Simulation summary

At the MACE-MPA-0 (machine-learned potential) level, Ni₂InSb in P2₁, monoclinic (remark: doubtful: it relaxed to a cell whose proportions differ from the given one's by over 8%) shows a lowest zone-centre optic mode frequency (negative when imaginary) of 43.10 1/cm.

At the DFT (PBEsol) level, ZnHgS₂ in P4̄m2, tetragonal (-0.75% uniaxial deformation along [100]) shows a lowest zone-centre optic mode frequency (negative when imaginary) of 40.81 1/cm.

At the PET-OMat-S (machine-learned potential) level, CdZnO₂ in R3m, rhombohedral (under 2 GPa) shows a lowest zone-centre optic mode frequency (negative when imaginary) of 62.65 1/cm.

According to DFT (r2SCAN), Ti₂SiGe in P6̄m2, hexagonal (-2.4% isotropic strain within the (0001) plane) has a lowest zone-centre optic mode frequency (negative when imaginary) of 185.4 1/cm.

At the PET-OMat-S (machine-learned potential) level, Zr5C2N3 in C2/m shows a lowest zone-centre optic mode frequency (negative when imaginary) of 173.6 1/cm.

At the DFT (PBEsol) level, In₂GaAs₃ in Imm2, orthorhombic shows a lowest zone-centre optic mode frequency (negative when imaginary) of 50.23 1/cm.

At the DFT (PBEsol) level, rock-salt SnSe in Fm3̄m, cubic (+0.75% uniaxial deformation along [001]) shows a lowest zone-centre optic mode frequency (negative when imaginary) of 23.46 1/cm.

At the DFT (PBEsol) level, Mg₂SeTe in Pmn2₁, orthorhombic shows a lowest zone-centre optic mode frequency (negative when imaginary) of 38.81 1/cm.

According to PET-OMAD-S (machine-learned potential), CdHgS₂ in P3m1, trigonal (-0.75% isotropic strain within the (0001) plane) has a lowest zone-centre optic mode frequency (negative when imaginary) of 28.07 1/cm.

According to PBE+D3(BJ), InGaS2 in P-6m2 (on the lattice of InGaSe2) has a lowest zone-centre optic mode frequency (negative when imaginary) of 13.61 1/cm.

At the DFT (PBE) level, LiIn in Fd-3m shows a lowest zone-centre optic mode frequency (negative when imaginary) of 124.6 1/cm.

According to DFT (PBE), MnP-type NiSi in Pnma, orthorhombic has a lowest zone-centre optic mode frequency (negative when imaginary) of 149.4 1/cm.

According to PET-OMat-S (machine-learned potential), Sc₂CN in R3̄m, rhombohedral has a lowest zone-centre optic mode frequency (negative when imaginary) of 196.6 1/cm.

According to MACE-MPA-0 (machine-learned potential), SnSiO₄ in C222₁, orthorhombic has a lowest zone-centre optic mode frequency (negative when imaginary) of 52.53 1/cm.

According to DFT (PBEsol), Na₂TaNbO₆ in Fm3̄m, cubic has a lowest zone-centre optic mode frequency (negative when imaginary) of -120.0 1/cm.

At the PET-OMat-S (machine-learned potential) level, Y₂InN₃ in I4/mmm, tetragonal shows a lowest zone-centre optic mode frequency (negative when imaginary) of 104.6 1/cm.